Calculated properties

Within r2SCAN ΔSCF on r2SCAN+rVV10 geometries, a Si atom (in Cl5Si2; bonded to 2 Cl and Si, and to O of the surface) of the adsorbed product of the step O-H* + Si2Cl6 → O-Si(SiCl3)Cl2* + HCl (SiCl3 = trichlorosilyl) on hydroxylated hexagonal La2O3(0001) surface at a coverage of 10.0 OH nm⁻² (adsorbed at a surface density of 0.83 × 10¹⁴ per cm²) (remark: its lab check passed, but had no case like this; one of several forms of this termination; the surface is metastable, as it has a lower form; the product may have lower forms; a little less sure, as it converged slowly) is found to have an E_B(Si 2p3/2) (adsorbate-free surface E_vac = 0, calibrated to one experimental line) of 105.44 eV.
Within HSE06 on r2SCAN geometries, an O atom (bonded to 4 In; 3.07 Å from the defect) at an O vacancy (charge 0; the missing O was bonded to 4 In; nearest metals In at 1.9 Å, In at 2.3 Å, In at 2.5 Å, In at 2.7 Å and Zn at 3.1 Å) in amorphous In-Zn oxide (In:Zn = 5:1) (remark: such values missed their lab check; a learned potential made the glass; it may ionize in a larger cell) is found to have a ¹⁷O quadrupole coupling C_Q (eQV_zz/h) of 2.89 MHz.
The reaction OH* + tBuOH → OtBu* + H2O (surface group's replacement) on hydroxylated rutile SnO2 (110) surface with terminal and bridging OH densities of 4.7 and 4.7 nm⁻² respectively (slab model with a 1.29 nm² lateral cell) was studied in rev-vdW-DF2//r2SCAN+rVV10 (remark: not checked against measurements; sensitive to the slab's thickness), where its reaction energy after desorption of the gaseous product, relative to the separated reactants equals 0.11 eV.
An ordered monolayer of the sulfonic acid C6H6O3S (R-SO3H → RSO3* + H*, R = phenyl, H* on a surface anion) on clean (10-10) facet of AlN (coverage 2.59 molecules nm⁻², 2 per surface cell) was studied in r2SCAN+rVV10 on rev-vdW-DF2 geometries (remark: this kind of calculation missed its lab check; such changes were mostly too negative), where its Φ_coated − Φ_uncoated (step in E_vac at zero band bending) equals -0.93 eV.
the product-side complex along the gas-phase abstraction path from WF6 + GeH3 to WF5 + GeH3F (multiplicity: doublet) was studied in r2SCAN-D4//ωB97X-D3(BJ) (remark: not checked against measurements; strong spin-orbit coupling is left out), where its enthalpy relative to the separated reactants at 298 K equals -71.8 kJ/mol.
Within ωB97M-V//r2SCAN+rVV10, the ligand transfer F* + B(OCH3)3 → OCH3* + BF(OCH3)2, which hands OCH3 to a top Hf atom (originally bonded to 5 F and 3 O) on fluorinated m-HfO2(-111) with 18.3 F/nm² (periodic surface cell, 1.31 nm² in area) (remark: not checked against measurements; other bonds change too; the starting site has a lower form; the surface is metastable, as it has a lower form) is found to have a reaction energy with products still adsorbed, relative to the separated reactants of -0.63 eV.
Within r²SCAN, an O atom (neighbours Ga at 1.87 Å (which has 4 O), Ga at 1.92 Å (4 O), Ga at 1.93 Å (3 O); 2.7 Å from the defect) at an O vacancy holding one H (charge 0; as H on metal; the missing O was bonded to 1 In and 2 Ga; nearest metals Ga at 1.7 Å, In at 2.2 Å, Ga at 2.9 Å, Ga at 3.2 Å and Ga at 3.6 Å) in a-In–Ga–Zn–O with cation ratio In:Ga:Zn = 1:4:1 (remark: not checked against measurements; a learned potential made the glass; it may ionize in a larger cell; this form is never the stable one in HSE06) is found to have an isotropic ¹⁷O hyperfine constant a_iso of -147 MHz, a principal ¹⁷O hyperfine coupling constant of smallest magnitude of -133 MHz, a principal value of A(¹⁷O) with the second-largest magnitude of -134 MHz and a largest-magnitude principal component of the oxygen-17 hyperfine interaction of -174 MHz.
Within r²SCAN, an O atom (bonded to 1 Ga and 2 Zn; 2.67 Å from the defect) at an O vacancy (charge +2; the missing O was bonded to 1 Ga and 3 Zn; nearest metals Ga at 2.1 Å, Zn at 2.3 Å, Zn at 2.4 Å, Zn at 2.5 Å and Zn at 3.2 Å) in amorphous Ga-Zn-O with Ga:Zn = 1:2 (remark: not checked against measurements; a learned potential made the glass; without the cell's charged background, about 0.2 eV higher per unit of positive charge; with the core hole its sign may differ) is found to have an initial-state O 1s binding energy relative to the average for oxygen in the defect-free film of -0.06 eV and a defect-induced initial-state shift in the O 1s binding energy of the same atom of 0.36 eV.
Within PBEsol on HSE06 geometries, Nb on Zr's site next to interstitial F in monoclinic ZrO2 (space group P21/c) (charge +1, spin 1/2, about C1 symmetry, nucleus: Zr with 7 O at 2.05 to 2.28 Å, 3.03 Å from the atom with the most spin) (remark: a lower, rearranged state exists) is found to have a quadrupole interaction constant eQV_zz/h for zirconium-91 of -20.8 MHz and a N↑ − N↓ in the atom's Voronoi cell of -0.005 electrons.
The reaction Zr* + NMe3(g) → Zr(NMe3)* at a top Zr atom (originally bonded to 6 F) on β-phase ZrF4(100) (periodic surface cell, 1.54 nm² in area) was studied in rev-vdW-DF2//r2SCAN+rVV10 (remark: not checked against measurements), where its reaction energy of ligand uptake equals -1.52 eV.
thermal atomic layer deposition of Ru on Ru(10-11) from Ru(Me-amd)2(CO)2 and H2O, with the metal precursor dosed first (doses: 10 Pa for 2 s then 100 Pa for 10 s, with 5 s purges, Me-amd: N,N'-dimethylacetamidinate) was studied in a mean-field microkinetic model on r2SCAN+rVV10//rev-vdW-DF2 (worse than guessing on published processes) (remark: this model missed its lab check; the precursor already loosens a ligand as it lands; the model has no sink for the precursor's carbon, so any that stays limits growth; no sign that the precursor is stable), where its upper temperature limit of the ALD window (scanned from 50 to 400 °C) equals 400 °C.
Within r²SCAN, Hf_In point defect close to the interface of amorphous HfO2 on amorphous In2O3 (layer: amorphous In2O3, distance from interface 1: 3.0 Å, bonded atoms: 6 O) (remark: one site in one model; a metastable level in HSE06; the glass itself may hold the carrier; includes a wider rearrangement of the stack; involves a charge at which the stack's own anions bond to each other; not converged with the cell's size) is found to have an E(+3/+2) − E_V, with E_V of amorphous In2O3 of 0.66 eV.
Within r2SCAN+rVV10, the reaction Si-C + HBr → Si-Br + H-C of one molecule with one Si-C bond in a-SiOCN (11 at.% H, Si40O40N18C10H14 supercell) (one low-TS site: 2.03 Å Si–C bond, target Si with 1 O, 1 N and 2 C nearest neighbours, departing C with 4 Si nearest neighbours at angles of 99°, 115° and 116° to the bond) (remark: this method missed its lab check on reaction energies; the glass is a bond-switching model) is found to have a reaction energy ΔE referenced to the isolated molecule and the bare glass, negative if favorable of 0.01 eV.
Within binary-encounter-Bethe (BEB) theory on G0W0 levels//ωB97X-D3(BJ), gaseous SeS2 (name: selenium disulfide) (remark: not checked against measurements; spin-contaminated) is found to have an electron-impact total ionization cross section (TICS) at 10 eV of 0.0905 Å², an electron-impact total ionization cross section (TICS) at 12 eV of 1.19 Å², an electron-impact total ionization cross section (TICS) at 15 eV of 3.17 Å², an electron-impact total ionization cross section (TICS) at 20 eV of 6.16 Å², an electron-impact total ionization cross section (TICS) at 30 eV of 9.78 Å² and an electron-impact total ionization cross section (TICS) at 50 eV of 12.0 Å².
An O atom (bonded to 1 In and 3 Zn; 2.56 Å from the defect) at interstitial H (charge -1; as H on metal; nearest metals Zn at 1.6 Å, In at 1.9 Å, Zn at 2.2 Å, Zn at 3.1 Å and In at 3.2 Å) in amorphous In-Zn-O with In:Zn = 1:5 was studied in HSE06 on r2SCAN geometries (remark: such values missed their lab check; a learned potential made the glass; usually not the lowest form at this charge; includes a lasting rearrangement of the glass), where its ¹⁷O quadrupole coupling C_Q (eQV_zz/h) equals 1.87 MHz.
Within r2SCAN+rVV10, the reaction O-H* + Ti(NEtMe)4 → O-Ti(NEtMe)3* + HNEtMe (first ligand exchange) on α-cristobalite SiO2(101) surface with 4.9 single silanol groups/nm² (simulation box cross-sectional area: 1.63 nm2) (remark: the saddle covers only a later part of the step) is found to have a surface-normal dipole of the simulation cell at the TS minus that of the surface before reaction (positive outwards) of 0.89 e Å.
The Sb PKA in GaSb (space group No. 216) (PKA bonded to 4 Ga, 144-atom supercell, T = 0 K, recoil about 3° off [100] and 52° from the direction to a bonded neighbor, impact parameter 2.0 Å with the Ga atom 4.7 Å ahead, single trajectory at a PKA energy of 13.1 eV) was studied in HSE06 on r2SCAN geometries (remark: not checked against measurements), where its trajectory's peak potential energy above that of the defect-free crystal equals 11.54 eV.
Within DD-RSH-CAM, Be on Dy's site in Dy2O3 (space group Ia-3) (on the 8a site with 6 O neighbours at a mean 2.28 Å) (remark: this method missed its lab check on levels) is found to have a ZPL energy for electron capture by the 0 charge state of 4.33 eV, a reorganization energy for electron capture by the q = 0 defect of 1.31 eV, a mean phonon energy E_ph for capture of an electron by the 0 charge state of 46 meV, a lower bound on the electron–phonon coupling strength (Huang–Rhys S) for electron capture at defect charge 0 of 28.8, a classical barrier height E_b for radiationless electron capture at defect charge 0 of 1.74 eV and a vertical emission energy for radiative electron capture by the 0 state of 3.02 eV.
bond scission CH3* → CH2* + H* on Ni/Si-terminated NiSi(111) bearing 5.2 coadsorbed CH3 per nm² (slab area 1.16 × 10⁻¹⁴ cm² per cell) was studied in rev-vdW-DF2, where its breaking C-H bond distance at the TS equals 1.94 Å, its magnitude of the imaginary frequency at the transition state in the rigid-slab approximation equals 404 1/cm, its q_Bader(ads) at the TS equals -0.89 e and its ZPE correction to E_a,fwd equals -0.11 eV.
Within RPBE//rev-vdW-DF2, the elementary step CH2CO* + * → CH2* + CO* on Ir(100) (remark: not checked against measurements) is found to have a reaction energy at infinite separation of the adsorbed species of -0.98 eV.
Within transition-state theory on PBEsol, a lone Ta atom adsorbed on Al(111) with both in-plane lattice constants expanded by 3% (remark: not checked against measurements; the prefactor is assumed, and may be tenfold off; only a scale, as the barrier is under 3 kT) is found to have an adatom-surface atom exchange rate per path at 250 °C of 6.7e+11 s⁻¹ and an adatom-surface atom exchange rate per path at 400 °C of 1.6e+12 s⁻¹.
Within HSE06 ΔSCF on r2SCAN geometries, an O atom (of a hydroxyl; neighbours Zn at 1.96 Å (which has 4 O), Zn at 2.13 Å (5 O); H at 0.970 Å; 0.97 Å from the defect) at interstitial H (charge -1; as a hydroxyl; nearest metals Zn at 2.3 Å, Zn at 2.4 Å, Ga at 2.5 Å, Ga at 2.6 Å and Zn at 2.7 Å) in a-In–Ga–Zn–O with cation ratio In:Ga:Zn = 2:3:1 (remark: a learned potential made the glass; metals trap two of the electrons, and in HSE06 such forms are almost never as stable as charge +1; without the cell's charged background, about 0.2 eV higher per unit of positive charge) is found to have an O 1s core-level shift (CLS) from the mean O binding energy in the pristine film of 0.26 eV.
Within HSE06 ΔSCF on r2SCAN+rVV10 geometries, an O atom (in C4H9O; bonded to C, and to Si of the surface) of reacted tBuOH (split into C4H9O (on Si) and H (on Ge)) on (2×1)-reconstructed Si0.5Ge0.5(100) with each dimer atom capped by a single H (adsorbed at a surface density of 0.82 × 10¹⁴ per cm²) (remark: one random arrangement of the alloy; other products may be lower) is found to have an E_B(O 1s) (adsorbate-free surface E_vac = 0, calibrated to one experimental line) of 536.07 eV.
Within spin-polarized r2SCAN+rVV10 on geometries relaxed without spin, a zero-bias junction of FE ZrO2(001) (Pca2_1) with Ti-terminated TiN(111) on both sides (8 cation planes thick, rock-salt TiN strained to fit the film, abrupt single-domain model, polarization counted from cubic fluorite, with 1 O removed for each outermost cation at its top interface, polarized toward the top interface) (remark: the same calculation in HSE06 missed its lab check; a band edge is near the Fermi level in r2SCAN+rVV10, so carriers may spill into the film; electrons in the film probably pin an interface's barrier; the film became distorted at an interface) is found to have an electron injection barrier at the electrode from which the polarization points away of 0.82 eV, an electron barrier height for polarization directed toward the interface of 0.15 eV, a p-type Schottky barrier with polarisation pointing away from the interface of 3.61 eV and a hole SBH at the interface on the head side of the polarization vector of 4.28 eV.
An O atom (bonded to 1 In and 3 Zn; 2.92 Å from the defect) at interstitial H (charge -1; as a hydroxyl; nearest metals Zn at 2.2 Å, In at 2.5 Å, Zn at 2.5 Å, Zn at 2.6 Å and Zn at 2.7 Å) in amorphous In-Zn-O with In:Zn = 1:2 was studied in HSE06 on r2SCAN geometries (remark: such values missed their lab check; a learned potential made the glass; it may ionize in a larger cell; metals trap two of the electrons, and in HSE06 such forms are almost never as stable as charge +1; includes a lasting rearrangement of the glass), where its ¹⁷O quadrupole coupling C_Q (eQV_zz/h) equals -1.56 MHz.
Within HSE06 on r2SCAN geometries, Fe_Ga at the As core of the vacancy-type Frank partial in GaAs (space group No. 216) (Burgers vector b = 1/3⟨111⟩, dislocation line ∥ ⟨110⟩, stacking fault plane (111), most stable core found, defect spacing along the line 16.0 Å) (remark: the same calculation in r2SCAN missed its lab check in Si; includes the potential of a charged line, which depends on the cell) is found to have a segregation energy to the dislocation with E_F at VBM + 0.26 eV, sign chosen so that positive means attraction of 0.81 eV and a segregation energy to the dislocation with E_F at VBM + 1.22 eV, sign chosen so that positive means attraction of 0.62 eV.
Within ωB97M-V//ωB97X-D3(BJ), the gas-phase dissociation Te(NEt2)(OH)⁺ → Te(NEt2) + OH⁺ (remark: not checked against measurements; the ion is at best metastable) is found to have a dissociation energy at 0 K of 8.32 eV.
Within B2GP-PLYP-D3(BJ)//ωB97X-D3(BJ), the gas-phase dissociative ionization e⁻ + Sc(allyl)3 → Sc(allyl)2⁺ + allyl + 2 e⁻ (remark: not checked against measurements) is found to have a reaction threshold energy from thermochemistry at 0 K of 8.33 eV.
The O-Si pair (ON–SiB) in h-BN (space group No. 194) (at the measured lattice, charge +1, spin 1/2, about Cs symmetry, nucleus: B with 3 N at 1.44 to 1.46 Å, 3.13 Å from the atom with the most spin) was studied in DD-PBE0 on HSE06 geometries, where its isotropic hyperfine parameter a for ¹¹B equals -0.87 MHz, its ¹¹B anisotropic hyperfine constant b (A∥ = a + 2b) equals 1.05 MHz, its ¹¹B quadrupolar coupling constant C_Q equals 3.76 MHz and its N↑ − N↓ in the atom's Voronoi cell equals 0.020 electrons.
Within ωB97M-V//ωB97X-D3(BJ), the gas-phase ion-pair formation e⁻ + Cu(acac)(thf) → Cu(acac)⁻ + THF⁺ + e⁻ (acac: acetylacetonato, thf: tetrahydrofuran) (remark: not checked against measurements) is found to have a reaction threshold energy from thermochemistry at 0 K of 9.80 eV.
1L In2S2Se (α-In2Se3 prototype, bottom→top S-In-Se-In-S) (uniform polarization reversal at fixed lattice) was studied in PBEsol (remark: not checked against measurements), where its uniform polarization reversal barrier equals 17.52 meV per 5-atom cell.
Within LAK on r2SCAN geometries, a Ga atom (bonded to 4 O; 3.98 Å from the defect) at interstitial H (charge -1; as a hydroxyl; nearest metals Zn at 2.3 Å, Ga at 2.3 Å, Ga at 2.4 Å, Ga at 2.7 Å and Ga at 3.0 Å) in amorphous Ga-Zn oxide (Ga:Zn = 5:1) (remark: such values missed their lab check; a learned potential made the glass; metals trap two of the electrons; includes a lasting rearrangement of the glass) is found to have a quadrupole interaction constant C_Q of the ⁷¹Ga nucleus of -18.8 MHz.